Simulation summary

HSE06 predicts that a Mn-on-Zn substitution in indium gallium zinc oxide (R3m, #160) (modeled as ordered, net defect charge +1 e, N↑ − N↓ = 4) (remark: its small supercell probably lowers the symmetry) has a minimum principal value of the onsite force-constant tensor Φ_ii of the manganese atom of 14.2 eV/Å², an on-site force constant of Mn along the intermediate principal axis of 14.4 eV/Å² and a maximum principal value of the onsite force-constant tensor Φ_ii of the manganese atom of 21.8 eV/Å².
PBEsol predicts that a Mn-on-Ga substitution in β-gallium oxide (Ga octahedral site, q=+1, 3 unpaired spins) has a minimum principal value of the onsite force-constant tensor Φ_ii of the manganese atom of 23.1 eV/Å², an on-site force constant of Mn along the intermediate principal axis of 26.5 eV/Å² and a maximum principal value of the onsite force-constant tensor Φ_ii of the manganese atom of 28.5 eV/Å².